Calculated properties

compound & space group & system & theory & result \\
\hline
rock-salt LaS & Fm-3m & Se substituting for S, 3.7% Se & revPBE & electronic density of states near the Fermi level (within about 0.4 eV) 0.514 states/eV per atom \\
VOBr & - & sheet & GGA-PBE & electronic density of states near the Fermi level (within about 0.4 eV) 0.740 states/eV per atom; electron spin polarization in an energy window around E$_{F}$ 100 %; maximum spin magnetic moment on a single atom 1.963 μB \\